First-principles data

Compound; Space group; Functional; Result
chromium gallium silicide Cr6GaSi; Pm-3; r²SCAN; "interband ε2 (0.5 eV) 62; interband ε2 (0.75 eV) 36; interband ε2 (1 eV) 30; interband ε2 (1.25 eV) 34; interband ε2 (1.5 eV) 33; interband ε2 (2 eV) 26"
Ba6S5F; C2/m; r2SCAN+rVV10; "interband ε2 (0.5 eV) 1.1; interband ε2 (0.75 eV) 0.35; interband ε2 (1 eV) 0.19; interband ε2 (1.25 eV) 0.14; interband ε2 (1.5 eV) 0.13; interband ε2 (2 eV) 0.09"
BaSn3; R-3m; r²SCAN; "interband ε2 (3 eV) 12; interband ε2 (5 eV) 5.6"
intermetallic Ba3Pt3Zn8; Immm; r²SCAN; "interband ε2 (0.5 eV) 68; interband ε2 (0.75 eV) 46; interband ε2 (1 eV) 27; interband ε2 (1.25 eV) 20; interband ε2 (1.5 eV) 16; interband ε2 (2 eV) 13"
palladium gallium antimonide Pd8GaSb2; C2/m; r²SCAN; "interband ε2 (3 eV) 9.8; interband ε2 (5 eV) 6.3"
magnesium palladium gallium silicide Mg3PdGa3Si2; P-62m; r²SCAN; "interband ε2 (0.5 eV) 5.4; interband ε2 (0.75 eV) 21; interband ε2 (1 eV) 40; interband ε2 (1.25 eV) 31; interband ε2 (1.5 eV) 34; interband ε2 (2 eV) 34"
AcFePH; P4/nmm; r²SCAN; "interband ε2 (3 eV) 9.3; interband ε2 (5 eV) 7.3"
intermetallic MgNiPt2; I4/mmm; r²SCAN; "interband ε2 (3 eV) 14; interband ε2 (5 eV) 5.4"